formula & space group & functional & remark & magnetic moment [Bohr magnetons per atom] \\
\hline
MnSc$_2$Se$_2$S$_2$ & Imma & r2SCAN & - & 0.00 \\
BaPtSi & P213 & r2SCAN & - & 0.00 \\
Zr4IrGa & I422 & r2SCAN & - & 0.00 \\
rock salt tin(II) sulfide & - & r2SCAN & - & 0.00 \\
V$_9$Fe$_3$Ga$_4$ & Pm & r2SCAN & the magnetic order is undecided & 0.08 \\
C$_4$H$_6$O$_2$S$_2$ & P$\bar{1}$ & r2SCAN+rVV10 & - & 0.00 \\
Sc$_5$Si$_3$ & P6$_3$/mcm & r2SCAN & - & 0.00 \\
Bi$_2$CuO$_4$ (copper bismuthate) & P4/ncc & HSE06 & - & 0.00 \\
Ca6MnN5 & P63/mcm & r2SCAN & - & 0.00 \\
Mg$_4$Mo$_2$O$_9$ & C2/c & r2SCAN+U & - & 0.13 \\
Y$_3$Pd & Pnma & r2SCAN & - & 0.18 \\
SrCd$_2$P$_2$ & P$\bar{3}$m1 & r2SCAN & - & 0.00 \\
ScSbTe & Pnma & vdW-DF-cx & - & 0.00 \\
CsNaCdS$_2$ & I$\bar{4}$m2 & r2SCAN & - & 0.00 \\
AcBi$_3$S$_6$ & P2$_1$/m & r2SCAN+rVV10 & - & 0.00 \\
La2Mn3IrSi4 & P-4m2 & r2SCAN & - & 0.36 \\
NiPSe$_3$ (nickel phosphorus triselenide) & C2/m & r2SCAN+rVV10 & - & 0.00 \\
SmMnSi & P4/nmm & r2SCAN & 4f moments left out & 0.00 \\
In$_2$GeSe & I$\bar{4}$2d & r2SCAN & - & 0.00 \\
Y$_5$Sb$_4$ & I4/m & r2SCAN & - & 0.00 \\
Sr10O(PO4)6 & P3 & r2SCAN & - & 0.00 \\
PtSi$_3$P$_2$ & P1 & HSE06 & - & 0.00 \\
ScMn6Ge6 & P6/mmm & r2SCAN & - & 0.00 \\
ScB3O6 & C2 & r2SCAN & - & 0.00 \\
RbIn$_4$ & I4/mmm & r2SCAN & - & 0.00 \\
Rb$_2$S$_5$ (dirubidium pentasulfide) & P2$_1$2$_1$2$_1$ & r2SCAN & - & 0.00 \\
Fe5Si2B & I4/mcm & r2SCAN & - & 0.00 \\
Ta3WMo & C2/m & r2SCAN & - & 0.00 \\
PbNbF6 & C2/m & r2SCAN & the magnetic order is undecided & 0.12 \\
La$_3$AlO$_6$ & Cmc2$_1$ & r2SCAN+U & - & 0.00 \\
UMg$_3$Ni$_8$ & R3m & r2SCAN & the magnetic order is undecided & 0.04 \\
Mg$_6$Se$_5$S & C2/m & r2SCAN+rVV10 & - & 0.00 \\